low-density a-InGaZnO$_{4}$ model with ρ = 5.24 g·cm⁻³, In atom (neighbours O at 2.08, 2.09, 2.21, 2.23, 2.29 and 2.56 Å; nearest metal Zn at 2.84 Å; 5.76 Å from the defect) at an O vacancy (charge +1; the missing O was bonded to 1 In, 1 Ga and 1 Zn; nearest metals In at 2.3 Å, Zn at 2.6 Å, Zn at 2.8 Å, Ga at 2.9 Å and In at 3.1 Å)
functional: HSE06 on r2SCAN geometries
remark: not checked against measurements; a learned potential made the glass; it may ionize in a larger cell; this method's Ga and In couplings were 30 to 70% too small in two measured radicals; the isotropic part lacks core polarization; this form is never the stable one in HSE06
¹¹⁵In isotropic hyperfine coupling constant: 78.5 MHz
¹¹⁵In hyperfine coupling tensor principal component (smallest in magnitude): 78.0 MHz
middle eigenvalue of the In-115 hyperfine matrix (ordered by magnitude): 78.0 MHz
largest-magnitude principal value of the ¹¹⁵In hyperfine tensor: 79.6 MHz

amorphous phase of In-Ga-Zn-O with 5:1:6 cation stoichiometry, In atom (neighbours O at 2.06, 2.07, 2.13, 2.24 and 2.26 Å; nearest metal Zn at 3.00 Å; 4.82 Å from the defect) at an O vacancy (charge +1; the missing O was bonded to 2 In and 2 Zn; nearest metals In at 2.0 Å, Zn at 2.0 Å, In at 2.5 Å, Zn at 2.7 Å and Zn at 3.1 Å)
functional: LAK on r2SCAN geometries
remark: not checked against measurements; a learned potential made the glass; it may ionize in a larger cell; the isotropic part lacks core polarization; this form is never the stable one in HSE06
¹¹⁵In isotropic hyperfine coupling constant: 166 MHz
¹¹⁵In hyperfine coupling tensor principal component (smallest in magnitude): 163 MHz
middle eigenvalue of the In-115 hyperfine matrix (ordered by magnitude): 164 MHz
largest-magnitude principal value of the ¹¹⁵In hyperfine tensor: 172 MHz

amorphous In-Ga-Zn oxide (In:Ga:Zn = 3:1:1), In atom (neighbours O at 2.10, 2.14, 2.16, 2.31, 2.37 and 2.38 Å; nearest metal In at 3.34 Å; 4.77 Å from the defect) at an O vacancy (charge +1; the missing O was bonded to 3 In and 1 Ga; nearest metals Ga at 1.7 Å, In at 2.2 Å, In at 2.5 Å, In at 2.9 Å and In at 3.4 Å)
functional: LAK on r2SCAN geometries
remark: not checked against measurements; a learned potential made the glass; the isotropic part lacks core polarization; this form is never the stable one in HSE06
¹¹⁵In isotropic hyperfine coupling constant: 48.7 MHz
¹¹⁵In hyperfine coupling tensor principal component (smallest in magnitude): 46.7 MHz
middle eigenvalue of the In-115 hyperfine matrix (ordered by magnitude): 47.1 MHz
largest-magnitude principal value of the ¹¹⁵In hyperfine tensor: 52.3 MHz

amorphous In-Ga-Zn oxide (In:Ga:Zn = 2:1:2), In atom (neighbours O at 2.09, 2.14, 2.17, 2.18, 2.29 and 2.29 Å; nearest metal Ga at 3.10 Å; 4.94 Å from the defect) at an O vacancy (charge +1; the missing O was bonded to 1 In, 1 Ga and 1 Zn; nearest metals Ga at 1.9 Å, Zn at 2.1 Å, Zn at 2.6 Å, In at 3.0 Å and Ga at 3.7 Å)
functional: r²SCAN
remark: not checked against measurements; a learned potential made the glass; this method's Ga and In couplings were 30 to 70% too small in two measured radicals; the isotropic part lacks core polarization; this form is never the stable one in HSE06
¹¹⁵In isotropic hyperfine coupling constant: 75.2 MHz
¹¹⁵In hyperfine coupling tensor principal component (smallest in magnitude): 71.9 MHz
middle eigenvalue of the In-115 hyperfine matrix (ordered by magnitude): 72.2 MHz
largest-magnitude principal value of the ¹¹⁵In hyperfine tensor: 81.5 MHz

amorphous phase of In-Ga-Zn-O with 10:1:1 cation stoichiometry, metal with the most spin at an O vacancy (charge +1)
functional: HSE06 on r2SCAN geometries
remark: not checked against measurements; a learned potential made the glass; this method's Ga and In couplings were 30 to 70% too small in two measured radicals; the isotropic part lacks core polarization; such forms are almost never the stable ones; some sites may ionize in a larger cell; some sites ionize in HSE06
isotropic ¹¹⁵In hyperfine coupling (mean over 6 sites where that is In): 2980 MHz
minimum isotropic ¹¹⁵In hyperfine coupling constant among 6 sites where that atom is In: 1599 MHz
highest ¹¹⁵In Fermi contact hyperfine coupling over 6 sites where the metal in question is In: 4819 MHz
scatter (1σ) of the isotropic ¹¹⁵In hyperfine coupling (over 6 sites where that is In): 1136 MHz
isotropic ¹¹⁵In hyperfine coupling (mean over the 3 sites where it's bonded to 3 O): 3821 MHz
isotropic ¹¹⁵In hyperfine coupling (mean over the 3 sites where it's bonded to 4 O): 2139 MHz

amorphous In-Ga-Zn oxide (In:Ga:Zn = 2:3:1), In atom (neighbours O at 2.12, 2.13, 2.15, 2.21 and 2.24 Å; nearest metal Ga at 3.05 Å; 2.33 Å from the defect) at an O vacancy (charge +1; the missing O was bonded to 2 In and 2 Ga; nearest metals Ga at 1.9 Å, In at 2.3 Å, Ga at 2.5 Å, In at 2.8 Å and In at 3.6 Å)
functional: r²SCAN
remark: not checked against measurements; a learned potential made the glass; it may ionize in a larger cell; this method's Ga and In couplings were 30 to 70% too small in two measured radicals; the isotropic part lacks core polarization; this form is never the stable one in HSE06
¹¹⁵In isotropic hyperfine coupling constant: 329 MHz
¹¹⁵In hyperfine coupling tensor principal component (smallest in magnitude): 316 MHz
middle eigenvalue of the In-115 hyperfine matrix (ordered by magnitude): 318 MHz
largest-magnitude principal value of the ¹¹⁵In hyperfine tensor: 353 MHz

amorphous In-Ga oxide (In:Ga = 1:1), In atom (neighbours O at 2.06, 2.11, 2.14, 2.23, 2.29 and 2.40 Å; nearest metal Ga at 2.99 Å; 5.51 Å from the defect) at an O vacancy (charge +1; the missing O was bonded to 2 In and 1 Ga; nearest metals In at 2.0 Å, Ga at 3.1 Å, In at 3.1 Å, Ga at 3.2 Å and Ga at 3.2 Å)
functional: HSE06 on r2SCAN geometries
remark: not checked against measurements; a learned potential made the glass; this method's Ga and In couplings were 30 to 70% too small in two measured radicals; the isotropic part lacks core polarization; this form is never the stable one in HSE06
¹¹⁵In isotropic hyperfine coupling constant: 43.7 MHz
¹¹⁵In hyperfine coupling tensor principal component (smallest in magnitude): 42.0 MHz
middle eigenvalue of the In-115 hyperfine matrix (ordered by magnitude): 42.3 MHz
largest-magnitude principal value of the ¹¹⁵In hyperfine tensor: 46.7 MHz

amorphous phase of In-Ga-Zn-O with 1:2:1 cation stoichiometry, In atom (neighbours O at 2.07, 2.08, 2.12, 2.14 and 2.18 Å; nearest metal Zn at 2.87 Å; 5.19 Å from the defect) at an O vacancy holding one H (charge 0; as H on metal; the missing O was bonded to 1 In and 2 Ga; nearest metals Ga at 1.9 Å, In at 2.6 Å, Ga at 2.7 Å, In at 3.0 Å and In at 3.6 Å)
functional: LAK on r2SCAN geometries
remark: not checked against measurements; a learned potential made the glass; the isotropic part lacks core polarization; this form is never the stable one in HSE06
¹¹⁵In isotropic hyperfine coupling constant: 7.4 MHz
¹¹⁵In hyperfine coupling tensor principal component (smallest in magnitude): 1.9 MHz
middle eigenvalue of the In-115 hyperfine matrix (ordered by magnitude): 3.3 MHz
largest-magnitude principal value of the ¹¹⁵In hyperfine tensor: 16.9 MHz

amorphous In-Zn oxide (In:Zn = 1:3), In atom (neighbours O at 2.12, 2.13, 2.21, 2.24 and 2.25 Å; nearest metal Zn at 2.90 Å; 4.15 Å from the defect) at an O vacancy (charge +1; the missing O was bonded to 1 In and 3 Zn; nearest metals Zn at 1.8 Å, Zn at 2.0 Å, Zn at 2.4 Å, In at 2.6 Å and Zn at 3.1 Å)
functional: HSE06 on r2SCAN geometries
remark: not checked against measurements; a learned potential made the glass; it may ionize in a larger cell; this method's Ga and In couplings were 30 to 70% too small in two measured radicals; the isotropic part lacks core polarization; this form is never the stable one in HSE06
¹¹⁵In isotropic hyperfine coupling constant: 80.8 MHz
¹¹⁵In hyperfine coupling tensor principal component (smallest in magnitude): 79.6 MHz
middle eigenvalue of the In-115 hyperfine matrix (ordered by magnitude): 79.7 MHz
largest-magnitude principal value of the ¹¹⁵In hyperfine tensor: 83.2 MHz

amorphous phase of In-Ga-Zn-O with 3:2:1 cation stoichiometry, In atom (neighbours O at 2.08, 2.14, 2.16, 2.16 and 2.25 Å; nearest metal Zn at 3.07 Å; 4.17 Å from the defect) at an O vacancy holding one H (charge 0; as H on metal; the missing O was bonded to 1 In, 1 Ga and 1 Zn; nearest metals Zn at 1.9 Å, Ga at 1.9 Å, In at 2.2 Å, Ga at 3.3 Å and Ga at 3.8 Å)
functional: HSE06 on r2SCAN geometries
remark: not checked against measurements; a learned potential made the glass; this method's Ga and In couplings were 30 to 70% too small in two measured radicals; the isotropic part lacks core polarization; this form is never the stable one in HSE06
¹¹⁵In isotropic hyperfine coupling constant: 113 MHz
¹¹⁵In hyperfine coupling tensor principal component (smallest in magnitude): 109 MHz
middle eigenvalue of the In-115 hyperfine matrix (ordered by magnitude): 109 MHz
largest-magnitude principal value of the ¹¹⁵In hyperfine tensor: 119 MHz

amorphous In-Ga-Zn oxide (In:Ga:Zn = 1:1:2), In atom (neighbours O at 2.02, 2.05, 2.12 and 2.15 Å; nearest metal Zn at 3.14 Å; 3.97 Å from the defect) at an O vacancy holding one H (charge 0; as H on metal; the missing O was bonded to 2 Ga and 1 Zn; nearest metals Ga at 1.9 Å, Zn at 2.5 Å, Ga at 2.7 Å, Zn at 3.1 Å and Zn at 3.2 Å)
functional: LAK on r2SCAN geometries
remark: not checked against measurements; a learned potential made the glass; the isotropic part lacks core polarization; this form is never the stable one in HSE06
¹¹⁵In isotropic hyperfine coupling constant: 33.0 MHz
¹¹⁵In hyperfine coupling tensor principal component (smallest in magnitude): 31.2 MHz
middle eigenvalue of the In-115 hyperfine matrix (ordered by magnitude): 31.9 MHz
largest-magnitude principal value of the ¹¹⁵In hyperfine tensor: 35.9 MHz

amorphous phase of In-Ga-Zn-O with 1:3:2 cation stoichiometry, In atom (neighbours O at 2.04, 2.10, 2.14, 2.15 and 2.23 Å; nearest metal Ga at 3.01 Å; 4.62 Å from the defect) at an O vacancy (charge +1; the missing O was bonded to 1 In and 2 Ga; nearest metals Ga at 1.8 Å, Ga at 1.8 Å, In at 2.5 Å, Ga at 3.0 Å and Zn at 3.2 Å)
functional: LAK on r2SCAN geometries
remark: not checked against measurements; a learned potential made the glass; the isotropic part lacks core polarization; this form is never the stable one in HSE06
¹¹⁵In isotropic hyperfine coupling constant: 26.6 MHz
¹¹⁵In hyperfine coupling tensor principal component (smallest in magnitude): 25.2 MHz
middle eigenvalue of the In-115 hyperfine matrix (ordered by magnitude): 25.4 MHz
largest-magnitude principal value of the ¹¹⁵In hyperfine tensor: 29.2 MHz

amorphous phase of In-Ga-Zn-O with 2:1:1 cation stoichiometry, In atom (neighbours O at 2.09, 2.13, 2.15, 2.60 and 2.61 Å; nearest metal Zn at 3.04 Å; 2.01 Å from the defect) with the most spin in its sphere at an O vacancy (charge +1; the missing O was bonded to 2 In and 2 Zn; nearest metals Zn at 1.8 Å, Zn at 1.9 Å, In at 2.0 Å, In at 2.4 Å and Ga at 3.7 Å)
functional: r²SCAN
remark: not checked against measurements; a learned potential made the glass; it may ionize in a larger cell; this method's Ga and In couplings were 30 to 70% too small in two measured radicals; the isotropic part lacks core polarization; this form is never the stable one in HSE06
¹¹⁵In isotropic hyperfine coupling constant: 1909 MHz
¹¹⁵In hyperfine coupling tensor principal component (smallest in magnitude): 1871 MHz
middle eigenvalue of the In-115 hyperfine matrix (ordered by magnitude): 1874 MHz
largest-magnitude principal value of the ¹¹⁵In hyperfine tensor: 1983 MHz

amorphous In2O3, In atom (neighbours O at 2.05, 2.10, 2.16 and 2.27 Å; nearest metal In at 3.13 Å; 2.23 Å from the defect) with the most spin in its sphere at an O vacancy (charge +1; the missing O was bonded to 4 In; nearest metals In at 1.9 Å, In at 2.2 Å, In at 2.3 Å, In at 2.6 Å and In at 3.6 Å)
functional: HSE06 on r2SCAN geometries
remark: not checked against measurements; a learned potential made the glass; it may ionize in a larger cell; this method's Ga and In couplings were 30 to 70% too small in two measured radicals; the isotropic part lacks core polarization; this form is never the stable one in HSE06
¹¹⁵In isotropic hyperfine coupling constant: 2202 MHz
¹¹⁵In hyperfine coupling tensor principal component (smallest in magnitude): 2125 MHz
middle eigenvalue of the In-115 hyperfine matrix (ordered by magnitude): 2126 MHz
largest-magnitude principal value of the ¹¹⁵In hyperfine tensor: 2354 MHz

amorphous phase of In-Ga-Zn-O with 1:4:1 cation stoichiometry, In atom (neighbours O at 2.01, 2.04, 2.16, 2.17 and 2.38 Å; nearest metal Ga at 3.00 Å; 2.17 Å from the defect) at an O vacancy (charge +1; the missing O was bonded to 1 In and 2 Ga; nearest metals Ga at 1.8 Å, Ga at 1.9 Å, In at 2.2 Å, Ga at 3.0 Å and Ga at 3.2 Å)
functional: r²SCAN
remark: not checked against measurements; a learned potential made the glass; this method's Ga and In couplings were 30 to 70% too small in two measured radicals; the isotropic part lacks core polarization; this form is never the stable one in HSE06
¹¹⁵In isotropic hyperfine coupling constant: 153 MHz
¹¹⁵In hyperfine coupling tensor principal component (smallest in magnitude): 145 MHz
middle eigenvalue of the In-115 hyperfine matrix (ordered by magnitude): 146 MHz
largest-magnitude principal value of the ¹¹⁵In hyperfine tensor: 170 MHz

a-InGaO (In:Ga = 3:1), In atom (neighbours O at 2.08, 2.11, 2.16, 2.17 and 2.30 Å; nearest metal In at 3.33 Å; 2.34 Å from the defect) at an O vacancy (charge +1; the missing O was bonded to 3 In; nearest metals In at 2.1 Å, In at 2.3 Å, In at 2.4 Å, In at 2.8 Å and Ga at 3.7 Å)
functional: r²SCAN
remark: not checked against measurements; a learned potential made the glass; it may ionize in a larger cell; this method's Ga and In couplings were 30 to 70% too small in two measured radicals; the isotropic part lacks core polarization; this form is never the stable one in HSE06
¹¹⁵In isotropic hyperfine coupling constant: 638 MHz
¹¹⁵In hyperfine coupling tensor principal component (smallest in magnitude): 614 MHz
middle eigenvalue of the In-115 hyperfine matrix (ordered by magnitude): 618 MHz
largest-magnitude principal value of the ¹¹⁵In hyperfine tensor: 683 MHz

a-InGaO (In:Ga = 1:2), In atom (neighbours O at 2.04, 2.07, 2.07 and 2.13 Å; nearest metal Ga at 3.23 Å; 4.82 Å from the defect) at an O vacancy holding two H (charge +1; as two H on metals; the missing O was bonded to 1 In and 2 Ga; nearest metals Ga at 1.8 Å, In at 2.4 Å, In at 3.1 Å, Ga at 3.3 Å and Ga at 3.4 Å)
functional: HSE06 on r2SCAN geometries
remark: a learned potential made the glass; this method's Ga and In couplings were 30 to 70% too small in two measured radicals; the isotropic part lacks core polarization; this form is never the stable one in HSE06
¹¹⁵In isotropic hyperfine coupling constant: 26.1 MHz
¹¹⁵In hyperfine coupling tensor principal component (smallest in magnitude): 24.5 MHz
middle eigenvalue of the In-115 hyperfine matrix (ordered by magnitude): 24.8 MHz
largest-magnitude principal value of the ¹¹⁵In hyperfine tensor: 29.0 MHz